Simulation summary

Compound, Symmetry, System, experiment, Theory, Remark, Result
"clean Si(001)-2×1, strained by +3.0% in its plane", -, "reaction Te (adatom) + Si (top layer) → Te (top layer) + Si (adatom) (an adatom's exchange into the top layer), 2.51 nm² cell", -, r2SCAN+rVV10, a bare dimer is flat rather than buckled in some state; its electronic state is in doubt; on this stretched face a flat dimer may be lower, "ZPE correction to the activation barrier, measured from the start of the path -0.04 eV"
a-InGaZnO4 (cooling rate 270 K/ps), -, "O atom (bonded to 1 In and 2 Ga; 2.57 Å from the defect) at an O vacancy holding one H (charge +1; as H on metal; the missing O was bonded to 2 In and 1 Ga; nearest metals Ga at 1.9 Å, In at 2.3 Å, In at 2.6 Å, Zn at 2.8 Å and In at 3.1 Å)", -, r2SCAN, "not checked against measurements; a learned potential made the glass; without the cell's charged background, about 0.2 eV higher per unit of positive charge; with the core hole its sign may differ", initial-state chemical shift of the O 1s binding energy from its mean in the defect-free film 0.15 eV; initial-state ΔBE(O 1s) vs. the same atom without the defect 0.22 eV
Σ9 [1-10] ATGB with (771) and (-5-57) boundary planes in Rh (fcc), -, -, -, RPBE, not checked against measurements, separation energy 2.98 J/m^2
D022 HfGa3, -, -, "a = 3.881, c = 9.033 Å (D022)", PBEsol, -, a 3.844 angstrom; c-axis length 8.9549 angstrom
grain-boundary diffusion of the Al self-interstitial atom in CsCl-type RhAl along the Σ3 (112) symmetric [1-10] tilt boundary, -, -, -, r2SCAN, not checked against measurements, barrier height for diffusive migration along [1-10] 0.46 eV
"aniline adsorbed on hydroxylated monoclinic HfO2(-111), with 2.3 terminal OH, 2.3 bridging OH and 2.3 H2O per nm²", -, "intact molecule, surface coverage 0.76 nm^-2", -, r2SCAN+rVV10, -, "shortest bond length between an N atom of the adsorbate and an Hf atom of the surface 2.46 angstrom; shortest N-H···O hydrogen bond length, from adsorbate H to acceptor O 2.15 angstrom; largest C-N bond length change upon adsorption 0.033 angstrom; largest N-H bond length change upon adsorption 0.012 angstrom"
Ir(111)-(2×2) with 0.25 ML of O in fcc sites, -, "C atom (bonded to 3 H and C; one of 2 alike) of intact adsorbed acetylacetone (enol), 0.98 nm⁻² coverage", -, r2SCAN on r2SCAN+rVV10 geometries, a bond of the surface opens, ground-state QTAIM charge of C 0.05 e; Bader charge of C with the core hole (hole charge included) -1.10 e; Bader electron gain ΔN of the adsorbate in response to core ionization (overestimates the transferred charge) 0.52; range of initial-state C 1s core-level shifts among like atoms (max − min) 0.15 eV
amorphous Ga-Zn mixed oxide with a molar Ga-to-Zn ratio of 5:1, -, "Ga atom (bonded to 4 O; to 5 O without the defect; 2.54 Å from the defect) at an O vacancy (charge +2; the missing O was bonded to 3 Ga and 1 Zn; nearest metals Ga at 1.9 Å, Zn at 2.4 Å, Ga at 2.4 Å, Ga at 2.5 Å and Ga at 3.2 Å)", -, r2SCAN, such values missed their lab check; a learned potential made the glass, ⁷¹Ga quadrupolar coupling constant C_Q 24.0 MHz; EFG asymmetry parameter η 0.57
Pca2_1 Hf0.5Zr0.5O2 (001) slab in vacuum (8 cation layers), -, "polar axis along c, alternating Hf and Zr planes, 2 H2O adsorbed on each surface and 1 H⁺ transferred from the positive to the negative surface per 26 Å² cell", -, r2SCAN+rVV10, the same calculation in HSE06 missed its lab check; sensitive to the arrangement of H; the k-mesh can miss a band edge, ionization energy (IE) from the bulk VBM at the face with positive polarization charge 6.10 eV; bulk-referenced IP on the negative side of the polarization 5.39 eV
"alpha-cristobalite SiO2 (101) surface, single silanol coverage 4.9 /nm²", -, "reaction O-HfI3* + H2O + H2O → O-HfI2(OH)* + HI + H2O (co-reactant's ligand exchange; following O-H* + HfI4 → O-HfI3* + HI; the grafted Hf is bonded to one O and one OH of the surface), 1.63 nm² surface cell", -, RPBE//r2SCAN+rVV10, not checked against measurements, "coadsorption energy of the two molecules prior to reaction (negative when bound) -0.73 eV; overall reaction energy, from separated reactants to separated products -0.04 eV"
gas-phase silyl-transfer TS leading from the reactants GaF3 and Si2H6 to the products Ga(SiH3)F2 and SiH3F, -, on the S = 0 spin surface, -, ωB97X-D3(BJ), -, Si···F separation in the nascent bond 1.86 angstrom; MBO(Si···F) for the bond being formed 0.55
Sr in place of Hf paired with a vacancy of O at the 180° domain wall on (010) in polar orthorhombic (Pca21) Hf0.5Zr0.5O2, -, "with the tetragonal pattern kept and the polar layers in register, cations ordered in planes that alternate along c, charge 0, defect at (0, 0, 0) and (0.25, -0.25, 0.25) of the non-polar parent's cell, 3-fold O site, one defect per 53 Å² of wall", -, PBEsol on r2SCAN+rVV10 geometries, not checked against measurements; the defect partly reverses its neighbours; the defect changes its form as the wall passes, magnitude of ΔE between the domains on either side of the wall 0.914 eV
amorphous Al2O3 with 7.2 OH per nm², -, "reaction [C4H12NSi]* + Mo(C6H6)2 → [C4H12NSi]Mo(C6H6)* + C6H6 at a full inhibitor layer of bis(dimethylamino)dimethylsilane (bound by SiMe2(NMe2)2 + H* → SiC4H12N* + C2H7N; 1.8 per nm²), less one molecule per cell,, 1.11 nm² cell", -, optB88-vdW//r2SCAN+rVV10, not checked against measurements; an unconfirmed saddle; one patch of a glass that a learned potential made; the slab has a lower form, surface reaction barrier starting from the adsorbed state 2.93 eV
CuAu3, Pm-3m, r2SCAN structure, -, PBEsol + Boltzmann transport with a constant mean free path, the same calculation in r2SCAN missed its lab check, apparent carrier density 1/(e·abs(⟨R_H⟩)) at 295 K 9.31 ×10²² cm⁻³; Hall mobility at 295 K normalized to a 1 nm mean free path 0.626 cm²/Vs
amorphous SiOCN with 11% H (modelled as Si40O40N18C10H14), -, "reaction Si-C + H2 → Si-H + H-C of one molecule with one Si-C bond, at one 1.99 Å bond picked for a low transition state, with the attacked Si bonded to 2 O, 1 N and 1 C, and the leaving C to 4 Si at angles of 101°, 109° and 119° to the bond", -, rev-vdW-DF2 on r2SCAN+rVV10 geometries, "barely checked against measurements; the glass is a bond-switching model; other bonds change too; probably about 0.2 eV too low, to judge by coupled cluster on molecules", TS energy (relative to the isolated molecule and bare glass) 2.11 eV; ΔE‡ relative to the molecule's lowest minimum beside the bond 2.25 eV
polar orthorhombic (Pca21) Hf0.5Zr0.5O2 with Lu on 12.5% of the cation sites and Ta on 12.5% of the cation sites, -, "stress-free, one Hf12Zr12Lu4Ta4O64 SQS, monodomain, 1 = long axis, 3 = polarization direction with fluorite as the nonpolar reference", -, PBEsol, not checked against measurements, second-order elastic constant C44 84 GPa; second-order elastic constant C55 84 GPa; second-order elastic constant C66 123 GPa
"H_i defect in amorphous In-Ga oxide, cation ratio In:Ga = 3:1", -, averaged over sites, -, r2SCAN, "a learned potential made the glass; probably too shallow; leaves out levels buried in the valence band, so may be too shallow; some of its traps are shallow in r2SCAN, and may ionise in a larger cell", "occupied Kohn-Sham level of H relative to the CBM, charge state -1 -0.88 eV"
C2H4_ad → 2 CH2_ad on Ni(111), -, -, -, harmonic transition-state theory on r2SCAN+rVV10//rev-vdW-DF2, the same calculation in rev-vdW-DF2 missed its lab check on barriers, "log₁₀ of the forward rate constant k_f (s⁻¹) at 200 °C 3.6; log₁₀ of the forward rate constant k_f (s⁻¹) at 300 °C 5.2; log₁₀ of the forward rate constant k_f (s⁻¹) at 400 °C 6.4; log10 of the reverse rate coefficient in s⁻¹ per surface site at 300 °C, for unit coverages of the reacting species 8.3; log10 of the reactive sticking coefficient at 300 °C -0.3"
gaseous H2, -, name: hydrogen, -, binary-encounter-Bethe (BEB) theory on Hartree-Fock orbitals with an ωB97M-V threshold, not checked against measurements, electron energy at the peak of the ionisation cross section 71 eV
gaseous NbI3, -, -, -, PBE0-D3(BJ), -, "minimum Nb–I distance between the central atom and the ligands 2.614 angstrom; longest Nb–I distance, centre to ligand 2.631 angstrom; q(Nb) from IAO population analysis, central atom 0.75 e; Bader atomic charge at the Nb centre 1.39 e"
the gas-phase dissociation SnMe3(OCH2CF3) → SnMe2(OCH2CF3) + CH3, -, -, -, r2SCAN-D4//ωB97X-D3(BJ), not checked against measurements, BDE at 0 K 2.65 eV
gaseous Si(CH2tBu)Cl3, -, name: trichloro(neopentyl)silane, -, binary-encounter-Bethe (BEB) theory on Hartree-Fock orbitals with an ωB97M-V threshold, not checked against measurements, Maxwellian-averaged ionization rate coefficient at an electron temperature of 2 eV 2.7e-16 m³/s; Maxwellian-averaged ionization rate coefficient at an electron temperature of 3 eV 3e-15 m³/s; Maxwellian-averaged ionization rate coefficient at an electron temperature of 5 eV 2.5e-14 m³/s; Maxwellian-averaged ionization rate coefficient at an electron temperature of 10 eV 1.5e-13 m³/s
H3O⁺-assisted cleavage of the Si–N bond of Si(NHSiH3)3-NH2 (a Si3N4 model cluster) by HF in water, -, associative route in 1 M pre-associated etchant with 3 extra explicit solvent waters, -, r2SCAN-D4/SMD//B3LYP-D4, this method missed its lab check; the change with temperature is unreliable; ωB97M-V's Si-N barriers are far below those from measured etch rates, log10 of the per-bond transition state theory rate in s⁻¹ at 80 °C with 1 M preformed etchant complex 6.5
4H-SiC, P63mc, "N on C's site next to a vacancy of Si, 4H polytype, charge 0, spin 3/2, on the hexagonal site of C and the quasi-cubic site of Si, about Cs symmetry, nucleus: N with 3 Si at 1.78 Å, part of the defect, 3.47 Å from the atom with the most spin", -, HSE06, a state with opposed spins is lower; not HSE06's ground state, site-projected net spin of p character (PAW sphere) 0.029 electrons
SiH3N(CH3)2(ads) → N(CH3)2(ads) + SiH3(ads) on Mo5Si3(110) with Si termination, -, -, -, optB88-vdW//rev-vdW-DF2, not checked against measurements, Δ_rE for separately adsorbed species -0.94 eV
"H-transfer step from adsorbed CH3CH(CH3)N to the Cu(111) surface, CH3CH(CH3)N* → CH3C(CH3)N* + H*", -, -, -, optB88-vdW//rev-vdW-DF2, the same calculation in rev-vdW-DF2 missed its lab check, "E_TS − E_IS, with the adsorbed reactant as initial state 1.03 eV"
MoSi2, "I4/mmm, tetragonal", "vacancy-mediated gold diffusion, replacing silicon, with a silicon-site vacancy as its partner", -, optB86b-vdW on r2SCAN geometries, not checked against measurements; activation energies built on it missed their lab check, "migration energy in the (001) plane 0.65 eV; upper bound on the 3D migration barrier 1.60 eV; maximum saddle-point energy of the dopant-moving jumps, with the lowest dopant–vacancy pair as zero 0.17 eV"
bare Ta(110) substrate, -, "ordered monolayer of the phosphonic acid C12H27O3P (R-PO(OH)2 → RPO3H* + ½ H2, R = dodecyl), 1-molecule cell, 4.35 molecules/nm²", -, rev-vdW-DF2, -, n(gauche) for the tail bonds 0 per cell; mean number of adsorbate–substrate bonds 2 per molecule; bond length ⟨r(O_mol–Ta_surf)⟩ 2.13 angstrom
isolated neutral Na–K atom pair, -, "different orbitals for different spins, lowest state found", -, scalar-relativistic PBE0, unlike r2SCAN's, number of excess majority-spin electrons at a distance of 0.7 Å 0.00
reaction Ru(chd)(CO)3* → Ru(cyclo[CH2CHCHCHCHCH])(CO)3* + H* on Ru(0001), -, "chd: 1,3-cyclohexadiene", -, harmonic transition-state theory on r2SCAN+rVV10//rev-vdW-DF2, the same calculation in rev-vdW-DF2 missed its lab check on barriers, "log₁₀ of the forward rate constant k_f (s⁻¹) at 200 °C 10.5; log₁₀ of the forward rate constant k_f (s⁻¹) at 300 °C 11.1; log₁₀ of the forward rate constant k_f (s⁻¹) at 400 °C 11.6; log10 of the reverse rate coefficient in s⁻¹ per surface site at 300 °C, for unit coverages of the reacting species 4.9; log10 of the reactive sticking coefficient at 300 °C 0.0"
InAl7N8, "Cm, monoclinic", "tungsten substituting for aluminum, chemically ordered alloy, 4b site, 4 N neighbors, mean bond length 1.90 Å", -, r2SCAN, the spin is unsure, unpaired electron count at charge +3 0.0; unpaired electron count at charge +2 1; unpaired electron count at charge +1 2; μ_W in the PAW sphere at defect charge state q = +2 0.77 μB; μ_W in the PAW sphere at defect charge state q = +1 1.56 μB
Ge, Fd-3m, "Te on Ge's site at the extrinsic stacking fault on (111), charge 0, relative to its site in the bulk", -, PBEsol on rescaled r2SCAN geometries (VASP), not checked against measurements; the reference site may not be converged; a lower structure may be missing, E_site at d = 1.2 Å from the fault center (cubic layer) -0.155 eV; E_site at d = 2.0 Å from the fault center (hexagonal layer) -0.184 eV; E_site at d = 5.3 Å from the fault center (cubic layer) -0.151 eV